Simulation summary

1. Rb2PbHgF6 [Fm-3m]: r2SCAN meta-GGA conduction-band effective mass 0.59 m_0
2. NaLiTiS₃ [P2₁/m]: r2SCAN meta-GGA conduction-band effective mass 1.80 m_0
3. C₂₂H₁₀Cl₄N₂ [P1̄]: r2SCAN+rVV10 conduction-band effective mass 3.10 m_0
4. K₃OBr [Pm3̄m]: r2SCAN+rVV10 conduction-band effective mass 0.40 m_0
5. Lu(OH)₂Cl [P2₁/m]: r2SCAN+rVV10 conduction-band effective mass 1.00 m_0
6. Fr2IrF6 [I4/mmm]: r2SCAN meta-GGA conduction-band effective mass 16.00 m_0
7. As2TeSe2 [C2/m]: r2SCAN+rVV10 conduction-band effective mass 0.20 m_0
8. Rb₃CmO₄ [P2/c]: r2SCAN meta-GGA conduction-band effective mass 4.10 m_0
9. Ce2N2S [P-3m1]: r2SCAN meta-GGA conduction-band effective mass 6.40 m_0
10. FrScF4 [Cmcm]: r2SCAN meta-GGA conduction-band effective mass 1.90 m_0
11. LaAg₂F₁₁ [Ibam]: r2SCAN meta-GGA conduction-band effective mass 5.80 m_0
12. SnGe₃Te₄ [Pmn2₁]: r2SCAN+rVV10 conduction-band effective mass 0.42 m_0
13. NaLi2MnH6 [R3]: r2SCAN meta-GGA conduction-band effective mass 2.10 m_0
14. NaCoInF₆ [P3̄1c]: r2SCAN+U conduction-band effective mass 0.63 m_0
15. Sr₂ScNbO₆ [P2₁/c]: r2SCAN meta-GGA conduction-band effective mass 0.95 m_0
16. RbHg₂AlSe₄ [I222]: r2SCAN+rVV10 conduction-band effective mass 0.25 m_0